1. TiF4 adsorbed on α-quartz SiO2(0001) with 9.7 geminal silanols per nm², coverage 0.70 per nm², intact: RPBE-D3//r²SCAN+rVV10 (remark: the same calculation in r2SCAN+rVV10 missed its lab check) adsorption energy (negative if bound) -0.41 eV